{"compound": "Al3GdSrO7 melilite", "space_group": "Cmm2", "method": "DFT-r2SCAN", "distance to the next valence band of its spin [eV]": 0.05}
{"compound": "CoNaCsBr4", "space_group": "P21/m", "method": "r2SCAN+U+rVV10", "distance to the next valence band of its spin [eV]": 0.01}